Task: estimate the r2SCAN+rVV10 result for the etch step (*O)3Si(OH) + HF(g) + H2O(g) → (*O)3SiF + H2O(g) + H2O(g) (HF replacing OH, with H2O as the proton's relay) on a-SiO2 with a free-OH surface coverage of 1.4 groups/nm² (reacting Si initially has O nearest neighbors at 1.62, 1.64, 1.64 and 1.66 Å and loses its bond to the one at 1.62 Å, 1.45 nm² cell) (remark: one patch of a glass that a learned potential made; one site of one small amorphous model; other bonds change too; the surface is metastable, as it has a lower form).
Answer: ΔZPE (separated reactants → TS) 0.18 eV and vibrational zero-point energy of the separated products relative to that of the separated reactants 0.03 eV